First-principles data

| Formula | Functional | Work of separation per unit area [J m-2] | Shortest distance across the interface [angstrom] | Interface dipole potential [eV] |
|---|---|---|---|---|
| CaTiO$_{3}$(010)/tetragonal HfO$_{2}$(100) | r2SCAN+rVV10 | 1.96 | 1.89 | 0.97 |
| BeO(10$\bar{1}$0)/PdSe(100) | r2SCAN+rVV10 | 0.46 | 2.25 | -0.71 |